Calculated properties

| crystal | system | theory | remark | result |
|---|---|---|---|---|
| bare Ir(111) | ordered monolayer of the alcohol C8H18O (R-OH → RO* + ½ H2, R = octyl), 3.93 molecules per nm², 1 per cell | r2SCAN+rVV10 on rev-vdW-DF2 geometries | this kind of calculation missed its lab check; such changes were mostly too negative | work-function modification Δϕ due to the coating -1.18 eV |
| bare anatase TiO2 (001) slab | etch step *TiCl2 + HCl(g) → *TiCl2-Cl + H (on 1 O) (HCl splitting its H-Cl bond; once the site has reacted with 2 HCl), surface area of 1.28 nm² per cell | transition-state theory on r2SCAN+rVV10 | not checked against measurements; the reference surface relaxed to a lower form; the surface is metastable, as it has a lower form | log10 of the rate per empty site in s⁻¹ for gas-phase reactant at 1 Torr crossing the barrier at 600 °C 4.1 |
| transition state for the gas-phase protolysis reaction AlH(CH3)(NH2) + NH3 → AlH(NH2)2 + CH4 | on the singlet potential energy surface | ωB97X-D3(BJ) | - | interatomic distance R(H-C) of the incipient bond 1.43 Å; Mayer bond order between the bond-forming H and C atoms 0.42 |
| Ga_Si defect near the interface of Si3N4 with the polar faces of Al0.25Ga0.75N | 3.7 Å into the amorphous Si3N4 from interface 2, the N face, (000-1), of Al0.25Ga0.75N against Si3N4, at a site bonded to 4 N, Fermi level at the VBM of Al0.25Ga0.75N, against α-Ga and Si | DFT-r2SCAN | one site in one model; not checked against measurements | formation energy of the -1 charge state 2.51 eV |
| interstitial N at the coincidence interface of Al3Sc(111) with N-terminated wurtzite AlN(000-1) | one solute atom per 1.16 nm², matched at 4:13 surface cells, rotated by 13.9°, AlN strained by 3.2% and 3.2% | DFT-PBEsol | not checked against measurements; an idealized interface, with no sites tried inside the AlN | energy of the solute at its most stable segregation site minus that at an interstitial site in bulk Al3Sc -1.28 eV |
| initially clean (100) surface of ZrN after 4.8 N per nm² have each been replaced by 2 O | surface area of 0.84 nm² per cell | r2SCAN+rVV10 | a rebuilt layer, which a real surface needn't reach; from a provisional projection | O-Zr ICOHP (avg.), added O attached to 2 Zr -6.36 eV; mean O-Zr bond order (ICOBI) for added O bonded to 2 Zr 0.92 |
| initially bare Cu(111), then modified (added Br: 4.6 per nm²) | recoil ejection of CuBr from the surface, kick along the outward normal to the group CuBr as a whole with ligands that it shared with its neighbours, which has 9 Cu-Cu and 2 Br-Cu bonds to the surface and whose Cu lies 2.02 Å below the highest atom, 0.66 nm² cell at 0 K, one trajectory after a recoil of 5.127 eV | r2SCAN molecular dynamics | - | normal component of the CuBr kinetic energy after 22.05 fs 4.48 eV; normal component of the CuBr kinetic energy after 43.8 fs 3.67 eV; normal component of the CuBr kinetic energy after 66.62 fs 2.85 eV; normal component of the CuBr kinetic energy after 93.24 fs 2.05 eV; normal component of the CuBr kinetic energy after 128.9 fs 1.27 eV; normal component of the CuBr kinetic energy after 168.9 fs 0.70 eV |
| zinc-blende SZn | point defect Cl_i | r2SCAN with HSE06 band edges | a lower state may be missing; the host's gap may be too narrow | (+1/-1) CTL above the VBM 1.79 eV; (+1/-1) CTL below the CBM 1.58 eV |